{"formula": "4H-SiC(11-20) + 14.9 HCl/nm² (adsorbed on the bare surface)", "case": "periodic surface cell, 1.07 nm² in area", "xc": "r2SCAN+rVV10", "remark": "a rebuilt layer, which a real surface needn't reach; from a provisional projection", "avg. ICOHP (C–Si back bonds, intact), before modification, surface C binding 1 added H [eV]": -7.80, "mean ICOHP of the intact C–Si back bonds after modification, for surface C bonded to 1 added H [eV]": -7.30}